First-principles data

The (130) surface of InAlN2 (space group Pmc21) was studied in DFT-r2SCAN, where its surface energy σ equals 1.86 J/m^2. CaP (space group P-62m) was studied in DFT-r2SCAN, where its modulus of rigidity (G) equals 36 GPa and its elastic modulus (E) equals 90 GPa. Within DFT-r2SCAN, BaMg3TiN4 (space group Cm, #8) is found to have a modulus of rigidity (G) of 70 GPa and an elastic modulus (E) of 174 GPa. MgCd2Te3 (space group Cc, #9) was studied in DFT-r2SCAN, where its K_0 equals 39 GPa. Ta2V3Si (space group P63/mmc) was studied in DFT-r2SCAN, where its modulus of rigidity (G) equals 76 GPa and its elastic modulus (E) equals 203 GPa. Within G₀W₀@r²SCAN (with r²SCAN's spin-orbit coupling added), Na5GaF8 (space group Cmmm, #65) is found to have a computed minimum direct band gap (G0W0+SOC) of 11.30 eV and a computed difference between the direct and fundamental band gaps (G0W0+SOC) of 0.03 eV. YAgHg2F8 (space group I4/mmm, #139) was studied in DFT-r2SCAN, where its mass per unit volume equals 7.31 g/cm^3 and its cohesive energy equals 3.72 eV/atom. Tb5AsS5 (space group C2/m, #12) was studied in DFT-r2SCAN (remark: 4f moments left out), where its net magnetization equals 0.00 μB per atom. SrTe3O8 (space group P4_2/m, #84) was studied in DFT-r2SCAN, where its computed E_gap equals 2.98 eV. Within DFT-r2SCAN, CdMnTe2(01-18) (space group R3m, #160) is found to have a surface energy σ of 0.33 J/m^2. Within r²SCAN+rVV10, potassium sulfide(111) (space group Fm-3m, #225) is found to have a valence band maximum below the vacuum level of 3.39 eV. C15H14ON2 (space group P-1, #2) was studied in r²SCAN+D4, where its volume per atom equals 9.0 Å^3/atom.